Computed values

derived from AMSET without the carriers' screening of phonons (r2SCAN's bands fitted to HSE06's, with spin-orbit coupling), and from the phonons' Boltzmann equation (r2SCAN+rVV10) run on ordered K0.5Na0.5In0.25Al0.75BiSb3 (Pm), temperature: 300 finished: peak figure of merit with electrons at 600 K for the lattice scaled from 300 K = 1.69